{"formula": "polar orthorhombic (Pca21) Hf0.5Zr0.5O2 with Y on 6.25% of the cation sites and P on 6.25% of the cation sites", "case": "stress-free, one quasi-random Hf14Zr14Y2P2O64 cell", "xc": "r²SCAN+rVV10", "mean Bader charge of Y [e]": 2.25, "mean Bader charge of Hf [e]": 2.73, "mean Bader charge of Zr [e]": 2.69, "mean Bader charge of P [e]": 3.84, "mean Bader charge of O [e]": -1.37}
{"formula": "polar orthorhombic (Pca21) HfO2 with Y on 6.25% of the cation sites and Ta on 6.25% of the cation sites", "case": "clamped to the polar phase's (001) plane at +2% biaxial strain, in its own lowest orientation, one quasi-random Hf28Y2Ta2O64 cell", "xc": "r²SCAN+rVV10", "mean Bader charge of Y [e]": 2.25, "mean Bader charge of Hf [e]": 2.73, "mean Bader charge of Ta [e]": 3.04, "mean Bader charge of O [e]": -1.36}